FeCr$_2$Ti$_3$P$_6$O$_{24}$ (P1, #1) by r²SCAN+U → G 50.8 GPa, E-modulus 134 GPa, Poisson's ratio σ 0.32, calculated density 3.26 g/cm^3, B 121 GPa, universal anisotropy 0.29
GaCeBa$_2$S$_5$ (Cmc2$_1$, #36) by r²SCAN+rVV10 → mean Bader atomic volume of barium 26.1 Å^3, mean Bader atomic volume of cerium 20.2 Å^3, mean Bader atomic volume of gallium 13.1 Å^3, mean Bader atomic volume of sulfur 31.3 Å^3
Nb$_2$Sb$_2$S$_7$ (Imm2, #44) by r²SCAN+rVV10 → mean atomic volume 25.4 Å3/atom
TlNa$_2$ (C222$_1$, #20) by DFT (r2SCAN) → mean Bader atomic volume of sodium 13.7 Å^3, mean Bader atomic volume of thallium 61.8 Å^3
Fe$_2$Cr (P$\bar{3}$m1, #164) by DFT (r2SCAN) → V$_{zz}$ at the Cr nucleus -0.30 ×10²¹ V/m², EFG asymmetry (Cr) 0.00, abs(C$_Q$) for Cr 1.10 MHz, frequency of the uppermost Cr NQR line 0.548 MHz, V$_{zz}$ at the Fe nucleus -1.22 ×10²¹ V/m², EFG asymmetry (Fe) 0.00
wolframite-type WFeO$_4$ by r²SCAN+U → DOS effective mass m$_d$* of the conduction band 4.6 m0, 300 K effective density of conduction-band states N$_C$ 2.5e+20 per cm³, energy offset of the next same-spin conduction band 0.00 eV, effective mass (holes) 12 m0, m*$_{DOS}$,h 11 m0, effective density of states in the valence band at 300 K 9.6e+20 per cm³
TaV5S2 (Immm) by DFT (r2SCAN) → mean Bader charge on tantalum atoms -0.18 e, mean Bader charge on vanadium atoms 0.62 e, mean Bader charge on sulfur atoms -1.46 e
MoW$_4$Ta$_2$ (R$\bar{3}$m, #166) by DFT (r2SCAN) → perceptual lightness L* 80, CIELAB a* 1, b* 3, CIELAB chroma 3
SnGaLa$_4$O (Cmcm, #63) by DFT (r2SCAN) → R at λ = 450 nm 48 %, R at λ = 550 nm 47 %, R at λ = 633 nm 49 %, R at λ = 650 nm 49 %
WP3O9 (Cc) by r²SCAN+U → mean combined spin moment of each W atom and the polarization it induces 3 μB
Sn$_2$In$_2$Sr (I4/mmm, #139) by DFT (r2SCAN) → mean Bader atomic volume of strontium 23.6 Å^3, mean Bader atomic volume of indium 29.4 Å^3, mean Bader atomic volume of tin 35.3 Å^3
C$_7$H$_5$Br$_2$NO$_2$ (P$\bar{1}$, #2) by r²SCAN+rVV10 → distance to the convex hull 372 meV per atom, cohesive energy of the solid 4.78 eV per atom, calculated density 2.44 g/cm^3